hydroxylated m-HfO₂(001) at a bridging OH coverage of 7.6 nm⁻², surface O atom (bonded to H and 2 Hf, and to Mg of the adsorbate; 0.2 Å above the adsorbate-free surface's top heavy atom) beside the adsorbed product of the step O-H* + MgCp2 → O-Mg(C5H5)* + CpH, θ = 0.95 nm⁻²
functional: PBEsol ΔSCF on r2SCAN+rVV10 geometries
remark: its lab check passed, but had no case like this; the product may have lower forms
core-level O 1s binding energy (from the vacuum level of the adsorbate-free surface, calibrated to one measured line): 537.01 eV
core-level O 1s binding-energy shift (relative to the substrate's own line): 1.61 eV